Calculated properties

Task: estimate the DFT (r2SCAN) result for BaSiTeO6 in P-31c (at 300 K).
Answer: median speed (heat carriers along the worst direction) 2.3 km/s and median lifetime (heat carriers along the worst direction) 17 ps